formula  space group  functional  volume [Å³/atom]
TiRh2Si  I4/mmm, #139  r2SCAN  13.6
ordered InAs0.25Sb0.75  C2/m, #12  PBEsol  26.2